Cd2SSe [No. 156], +2.25% biaxial strain in the (11-20) plane, other dimensions held
functional: DFT (PBEsol)
average nearest-neighbor distance ⟨d_NN⟩: 2.590 Å
min. Cd–1NN distance: 2.561 Å
longest Cd bond length in the first coordination shell: 2.681 Å

NdIr3B2 [No. 191], -1.2% uniaxial strain along [11-20]
functional: DFT (PBEsol)
remark: doubtful: the cell may not be fully relaxed
volume per atom: 13 Å³/atom